DFT results

According to a search for surface states (r2SCAN+rVV10), antiperovskite BiSr3N (remark: may differ on a face or cut of like energy; a narrow gap among heavy atoms, without spin-orbit coupling) has a calculated semilocal surface band gap of 0.18 eV.
At the a search for surface states (r2SCAN) level, Ga5Be2P5Se2 in Pmn21 (remark: may differ on a face or cut of like energy) shows a calculated semilocal surface band gap of 1.80 eV.
At the a search for surface states (r2SCAN) level, CdAg2O4 in I41/amd shows a calculated semilocal surface band gap of 0.62 eV.
At the a search for surface states (r2SCAN) level, chernovite (YAsO4) shows a calculated semilocal surface band gap of 4.44 eV.
At the a search for surface states (r2SCAN) level, IrSbS in Pca21 shows a calculated semilocal surface band gap of 0.84 eV.
According to a search for surface states (r2SCAN+rVV10), BeCd2Te3 in Cc (remark: may differ on a face or cut of like energy) has a calculated semilocal surface band gap of 1.87 eV.
According to a search for surface states (r2SCAN+rVV10), BeZnMg2Te4 in I-4 has a calculated semilocal surface band gap of 2.56 eV.